ZrTi₂Ir₂RhIn₃ in Amm2, #38 / LDA (remark: doubtful: it includes the strain energy of another functional's geometry) / mixing enthalpy with respect to P6̄2m Zr₃Ir₂RhIn₃ and P6̄2m Ti₃Ir₂RhIn₃: 12.58 meV per atom